When Mg2K2Si2O7 (P-31m) is calculated with perturbation theory (r²SCAN), the ε∞ (AMSET input) is 2.8. When SnGa4O7 (Pmn21) is calculated with Boltzmann equation in the hybrid HSE06, the relative coherence contribution to the lattice thermal conductivity at room temperature (BTE, HSE06) is 7.06 %, the anisotropy factor κ_lat(max)/κ_lat(min) at room temperature from the BTE with the HSE06 hybrid functional is 1.17, the smallest principal value of the lattice thermal conductivity tensor at room temperature (HSE06) is 3.79 W/m·K, the average phonon broadening relative to mode frequency at room temperature from the BTE with the HSE06 hybrid functional is 1.63 % and the orientationally averaged κph at room temperature from the BTE with HSE06 force constants is 4.18 W/m·K. We ran hybrid DFT (HSE06) on CrCa5N5 (C2/m) and found that its calculated energy gap is 0.59 eV. When In3Co (P42/mnm) is calculated with anisotropic Eliashberg theory in r²SCAN, the anisotropic Migdal–Eliashberg critical temperature Tc (r²SCAN, SOC-corrected where applicable) is 0.0 K. We ran hybrid DFT (HSE06) on Cd2Rb2Si2O7 (C2/c) and found that its calculated minimum vertical gap between the valence and conduction bands is 4.28 eV. We ran r²SCAN+rVV10 on Ga3CuAs2Te2 (P-4m2) and found that its κph,a (300 K, r2SCAN BTE) is 15.56 W/m·K, its b-axis lattice thermal conductivity at room temperature from the Boltzmann transport equation with r2SCAN is 15.56 W/m·K, its κL along c at room temperature (r2SCAN-BTE) is 9.76 W/m·K, its Λ50 at room temperature (phonon BTE, r2SCAN) is 97.9 nm, its isotopically pure average lattice thermal conductivity at room temperature (r2SCAN, BTE) is 13.99 W/m·K and its r2SCAN+rVV10 four-phonon scattering fraction for heat-carrying modes at room temperature is 13.1 %. When Al2GeTe (I-42d) (temperature: 300, mass of: Al, mass: 75.0) is calculated with Boltzmann equation in the hybrid HSE06, with Al's mass set to 75, the relative coherence contribution to the lattice thermal conductivity at room temperature (BTE, HSE06, mass of one element modified) is 1.17 %, the proportion of heat-carrying phonon scattering due to 4-phonon interactions at room temperature (Peierls-Boltzmann equation, HSE06 hybrid functional, one element assigned a different mass) is 9.6 %, the phonon mean free path at 50% cumulative lattice thermal conductivity at room temperature (BTE, HSE06, one element's mass changed) is 120.2 nm, the κ_lat(300 K) along the a axis from the BTE with HSE06 force constants and mass substitution on one element is 13.21 W/m·K, the lattice thermal conductivity along the b axis at room temperature from the Boltzmann transport equation in HSE06 with the atomic mass of one element changed is 13.21 W/m·K and the HSE06 phonon thermal conductivity in the c direction at room temperature from the Boltzmann transport equation with the mass of one atomic species changed is 12.83 W/m·K. When AlW (P4/nmm) is calculated with DFT (r2SCAN), the G is 124 GPa and the modulus of elasticity in tension is 309 GPa.